DFT results

formula, space group, system, functional, remark, magnetic moment of In at the transition state [μ_B], relaxation volume ΔV_rel at the transition state [Å3], d_min(In-Ti) at the TS [Å], d_min(In-Si) at the TS [Å]
Ti5Si3, P63/mcm, In diffusing interstitially, r2SCAN, a structure wasn't relaxed in its final electronic state, 0, 25.0, 2.40, 2.90